DFT results

compound; case; method; remark; result
H_i near the interface between amorphous SiO2 and β-Ga2O3(010); on the a-SiO2 side, 3.4 Å from interface 1, bonds: 1 O at charge +1, 1 Si at charge -1; DFT (r2SCAN); "one site in one model; one charge is only metastable; its depth differs with its charge; the same calculation in HSE06 missed its lab check"; "charge transition level (CTL) +1/0 with the β-Ga2O3 VBM set to zero 4.88 eV; charge transition level (CTL) +1/-1 with the β-Ga2O3 VBM set to zero 3.29 eV"
near-interface V_O–N defect in the a-Al2O3/β-Ga2O3(-201) stack; 1.1 Å deep, β-Ga2O3 side of interface 1; hybrid DFT (HSE06); "one site in one model; this method missed its lab check"; "charge transition level (CTL) +1/0 with the β-Ga2O3 VBM set to zero 1.60 eV; charge transition level (CTL) 0/-1 with the β-Ga2O3 VBM set to zero 2.96 eV"